Calculated properties

Crystal; Case; Theory; Result
Si(100)-(2×1) slab fully H-capped at the dimers, one H per dimer atom; etch step (*Si)2(*SiH)Si(OH) + HF(g) → (*Si)2SiF(OH) + *SiH2 (HF breaking the Si-Si dimer bond), 1.18 nm² cell; r2SCAN+rVV10; "Si-F distance at the transition state (a bond that the reaction forms) 2.11 Å; Si-H distance at the transition state (a bond that the reaction forms) 1.92 Å; F-H distance at the transition state (a bond that the reaction breaks) 1.07 Å; Si-Si distance at the transition state (a bond that the reaction breaks) 3.06 Å; lower bound on the transition state's imaginary frequency 449 cm-1"
OH-covered SiO2 (101) surface (α-cristobalite model) with 4.9 (Si-O)3Si-OH groups per nm²; "etch step (*CH2)(*O)2SiF + HF(g) + H2O(g) → (*O)2SiF2 + *CH3 + H2O(g) (HF breaking the Si-C back bond, with H2O as the proton's relay; CH2 in place of one of the site's O neighbours), 1.63 nm² cell"; r2SCAN+rVV10; "Si-F distance at the transition state (a bond that the reaction forms) 1.66 Å; O-H distance at the transition state (a bond that the reaction forms) 0.97 Å; C-H distance at the transition state (a bond that the reaction forms) 1.30 Å; F-H distance at the transition state (a bond that the reaction breaks) 2.22 Å; O-H distance at the transition state (a bond that the reaction breaks) 1.37 Å; Si-C distance at the transition state (a bond that the reaction breaks) 2.01 Å"
β-Si3N4(0001) surface with 6.0 F atoms and 6.0 NH groups per nm²; etch step (*N)2(*NH)SiF + HF(g) → (*N)2SiF2···*NH2 (HF adding across the Si-N back bond (to *NH)), 1.50 nm² cell; r2SCAN+rVV10; "Si-F distance at the transition state (a bond that the reaction forms) 2.13 Å; N-H distance at the transition state (a bond that the reaction forms) 1.16 Å; F-H distance at the transition state (a bond that the reaction breaks) 1.25 Å; lower bound on the transition state's imaginary frequency 507 cm-1"